Simulation summary

1. Co4Cu (space group I4/m, no. 87): HSE06 (remark: doubtful: the run may have ended in a false, metastable or unconverged electronic or spin state) net magnetization 1.57 μB per atom
2. Ti2VSn2S10 (space group C2/m), sheet, 1 layer: r2SCAN+D3(BJ) net magnetization 0.07 μB per atom
3. FeMn6W (space group Amm2, no. 38): PBEsol (remark: doubtful) net magnetization 0.81 μB per atom
4. O6OsRuSr(11-20) slab (space group P312, no. 149), 5.3 Å film: HSE06 net magnetization 0.00 μB per atom
5. Br6CdV2 (space group C2/m, no. 12): LDA (remark: not the ground state) net magnetization 0.67 μB per atom
6. AgCeGe (space group P63mc, no. 186): PBEsol+D3(BJ) net magnetization 0.32 μB per atom
7. Li2UN2 (space group P-3m1), (11-20) surface, 5.2 Å film: PBEsol net magnetization 0.14 μB per atom
8. Ti4NiCo (space group P4/mmm): PBEsol net magnetization 0.06 μB per atom
9. Mn3Ta2V (space group P63/mmc, no. 194): r2SCAN (remark: doubtful) net magnetization 0.69 μB per atom
10. Cr2GeS5SeV (space group P1, no. 1): BEEF-vdW net magnetization 0.74 μB per atom
11. Fe5ScTa4 (space group P4/mmm, no. 123): HSE06 net magnetization 0.32 μB per atom
12. Fe2Mn3PdPt2 (space group C2/m, no. 12): r2SCAN (remark: doubtful: it relaxed to a cell whose proportions differ from the given one's by over 8%) net magnetization 2.42 μB per atom
13. Ga2Ti2Y(100) slab (space group I4/mmm, no. 139), 4.0 Å film: PBEsol net magnetization 0.50 μB per atom
14. GdCuO3 (space group Pnma), (100) surface, 12.5 Å film: r2SCAN net magnetization 1.40 μB per atom
15. F6FeMgSn(100) slab (space group C2, no. 5), 10.5 Å film: PBEsol net magnetization 0.44 μB per atom
16. Fe2Ni7(0001) slab (space group P-31m, no. 162), 18.1 Å film: WC net magnetization 1.10 μB per atom
17. InPdU (space group P-62m, no. 189): r2SCAN net magnetization 0.87 μB per atom [experiment: saturation moment per atom 0.1 μB (ZrNiAl type, single crystal, square-up +-++- structure below 8.5 K, neutron diffraction)]
18. Ca4FeO5 (space group I4/m): r2SCAN+rVV10 net magnetization 0.40 μB per atom
19. Pt2PuSi2(100) slab (space group P4/nmm, no. 129), 8.4 Å film: SOGGA (remark: not the ground state) net magnetization 1.04 μB per atom
20. NpOs2Si2 (space group I4/mmm, no. 139): HSE06 net magnetization 0.75 μB per atom
21. O4TaTi(001) slab (space group P21/c, no. 14), 10.1 Å film: HSE06 net magnetization 0.17 μB per atom
22. Mg2NiO3(11-20) slab (space group P-3m1, no. 164), 7.5 Å film: r2SCAN+rVV10 net magnetization 0.33 μB per atom
23. Cl6Cs2NaTi(110) slab (space group Fm-3m, no. 225), 7.3 Å film: LDA net magnetization 0.10 μB per atom
24. MnPt3Sb8(0001) slab (space group R-3, no. 148), 11.1 Å film: r2SCAN (remark: not the ground state) net magnetization 0.25 μB per atom